First-principles data

r²SCAN+rVV10 gives TiFr2S3 (Cmcm) an energy above hull of 0.0 meV/atom, a density of 5.12 g/cm³ and a formation energy with spin-orbit coupling of -1.613 eV/atom.